We ran r2SCAN on Zn$_\text{Zr}$ in polar orthorhombic ZrO$_2$ and found that its zinc Bader net charge at a total defect charge of +2 is 1.41 e, its zinc Bader net charge at a total defect charge of 0 is 1.40 e and its zinc Bader net charge at a total defect charge of -2 is 1.40 e.